- bare W(110) versus amorphous SiO2 with 4.1 OH per nm², initial uptake of HfCl4 after the inhibitor benzotriazole (100 Pa; a full layer wherever it stays), precursor at 10 Pa: transition-state theory on rev-vdW-DF2//r2SCAN+rVV10 (no better than guessing on published processes) (remark: this method missed its lab check on sticking probabilities; first steps on ideal surfaces, not a film's selectivity; one patch of a glass that a learned potential made; the limits are for a further step that takes 1 s or no time; the slab has a lower form; this approach missed its lab check on selectivity; uptake on SiO2 may be too low; uptake on W(110) may be too high) lower estimate of log10 of the relative uptake rate, W(110) vs. SiO₂, at T = 250 °C 0.7, lower estimate of log10 of the relative uptake rate, W(110) vs. SiO₂, at T = 350 °C -1.6, upper limit of the log10 uptake-rate ratio W(110)/SiO₂ at 250 °C 3.3, upper limit of the log10 uptake-rate ratio W(110)/SiO₂ at 350 °C 3.4